Calculated properties

cubic TlInBr2 (Fm-3m, No. 225) by r2SCAN+rVV10 -> calculated density 6.52 g cm⁻³, energy relative to competing phases 25 meV atom⁻¹, cohesive energy 2.81 eV atom⁻¹
cubic Li3TlTiSe4 (P-43m, No. 215) by r2SCAN+rVV10 -> calculated density 3.88 g cm⁻³, energy relative to competing phases 67 meV atom⁻¹, cohesive energy 3.71 eV atom⁻¹